Relaxed structures from a DFT study of a free-standing 0.65 nm thick (0001) film of Os (P63/mmc); 3 atomic layers, with 7.7 O atoms/nm² adsorbed in an ordered layer on the top face

They can include metastable forms, forms that only their symmetry keeps from distorting, and reference structures, such as a clean host or a free molecule. Many lattices were held, and may come from another functional.

A film (1 O and 6 Os atoms), relaxed in PBEsol:
7
Lattice="4.1108 2.3734 0 -1.3703 2.3734 0 0 0 19.3" pbc="T T F"
Os 1.455 0.844 7.628
Os 2.883 3.251 7.589
Os 0.096 1.642 9.679
Os 2.853 1.651 9.673
Os 1.528 0.886 11.805
Os 2.723 3.159 11.848
O 0.143 0.087 13.042

A film (1 O and 6 Os atoms), relaxed in PBEsol:
7
Lattice="4.1108 2.3734 0 -1.3703 2.3734 0 0 0 19.3" pbc="T T F"
Os 1.407 0.816 7.503
Os 2.732 3.164 7.546
Os 0.003 1.588 9.612
Os 2.754 1.594 9.605
Os 1.328 0.771 11.698
Os 2.811 3.21 11.752
O 2.702 1.564 12.965

A film (1 O and 6 Os atoms), relaxed in r2SCAN:
7
Lattice="4.1108 2.3734 0 -1.3703 2.3734 0 0 0 19.3" pbc="T T F"
Os 1.407 0.816 7.492
Os 2.734 3.165 7.539
Os 0.003 1.588 9.612
Os 2.754 1.594 9.599
Os 1.323 0.768 11.707
Os 2.815 3.212 11.76
O 2.701 1.564 12.973
